DFT results

amorphous Ga-Zn-O with Ga:Zn = 2:1, O atom (bonded to 1 Ga and 3 Zn at 1.85 to 2.13 Å), pristine structure from quench run 6
functional: LAK on r2SCAN geometries
remark: such values missed their lab check; a learned potential made the glass
C_Q(¹⁷O): 2.75 MHz

amorphous indium gallium zinc oxide with an atomic ratio of In:Ga:Zn = 1:4:1, O atom (bonded to 2 In and 1 Ga; 3.80 Å from the defect) at interstitial H (charge +1; as a hydroxyl; nearest metals Ga at 2.3 Å, Ga at 2.4 Å, Zn at 2.5 Å, Zn at 2.6 Å and Ga at 3.1 Å)
functional: LAK on r2SCAN geometries
remark: such values missed their lab check; a learned potential made the glass
C_Q(¹⁷O): 5.12 MHz

amorphous In-Zn-O with In:Zn = 1:3, O atom (bonded to 1 In and 3 Zn; to 4 Zn without the defect; 2.95 Å from the defect) at an O vacancy (charge +2; the missing O was bonded to 1 In and 2 Zn; nearest metals Zn at 2.2 Å, In at 2.2 Å, Zn at 2.2 Å, Zn at 2.5 Å and Zn at 2.8 Å)
functional: HSE06 on r2SCAN geometries
remark: such values missed their lab check; a learned potential made the glass
C_Q(¹⁷O): 1.83 MHz

amorphous In-Ga oxide (In:Ga = 1:2), O atom (bonded to 1 In and 2 Ga; 3.42 Å from the defect) at an O vacancy (charge 0; the missing O was bonded to 2 In and 1 Ga; nearest metals In at 1.8 Å, Ga at 1.8 Å, In at 2.5 Å, Ga at 3.6 Å and Ga at 3.6 Å)
functional: r2SCAN
remark: such values missed their lab check; a learned potential made the glass
C_Q(¹⁷O): 4.15 MHz
asymmetry parameter of the nuclear quadrupole interaction: 0.34

amorphous In-Zn-O with In:Zn = 5:1, O atom (bonded to 3 In; 3.73 Å from the defect) at interstitial H (charge -1; as a hydroxyl; nearest metals In at 2.5 Å, In at 2.6 Å, In at 2.6 Å, In at 2.8 Å and In at 2.9 Å)
functional: HSE06 on r2SCAN geometries
remark: such values missed their lab check; a learned potential made the glass; it may ionize in a larger cell; metals trap two of the electrons, and in HSE06 such forms are almost never as stable as charge +1
C_Q(¹⁷O): 4.56 MHz

amorphous In-Zn-O with In:Zn = 1:5, O atom (bonded to 4 Zn at 1.91 to 2.14 Å), pristine structure from quench run 4
functional: LAK on r2SCAN geometries
remark: such values missed their lab check; a learned potential made the glass
C_Q(¹⁷O): -2.10 MHz

amorphous Ga-Zn-O with Ga:Zn = 1:2, O atom (bonded to 1 Ga and 2 Zn at 1.83 to 1.94 Å), pristine structure from quench run 7
functional: LAK on r2SCAN geometries
remark: such values missed their lab check; a learned potential made the glass
C_Q(¹⁷O): 5.27 MHz

amorphous Ga2O3, O atom (neighbours Ga at 1.88 Å (which has 4 O), Ga at 1.91 Å (4 O), Ga at 2.20 Å (5 O), Ga at 2.20 Å (6 O); 3.96 Å from the defect) at an O vacancy holding one H (charge +1; as H on metal; the missing O was bonded to 3 Ga; nearest metals Ga at 1.8 Å, Ga at 2.1 Å, Ga at 2.4 Å, Ga at 3.2 Å and Ga at 3.5 Å)
functional: HSE06 on r2SCAN geometries
remark: such values missed their lab check; a learned potential made the glass
C_Q(¹⁷O): -4.91 MHz
asymmetry parameter of the nuclear quadrupole interaction: 0.33